Simulation summary

compound & symmetry & case & functional & remark & CBM effective mass [m_0] \\
\hline
Ca$_{2}$PbSnF$_{8}$ & P4mm & - & PBE+D3(BJ) & - & 0.66 \\
AlB$_{5}$P$_{6}$ & Cm & +0.8% strain applied along the [100] axis & GFN1-xTB (tight binding) & doubtful & 0.16 \\
SnTiSi$_{2}$O$_{8}$ & Pmmm & - & GGA-PBE & - & 0.75 \\
Cd4PTe2Br & Pmm2 & +2.4% uniaxial strain along [100] & PW91 & - & 0.07 \\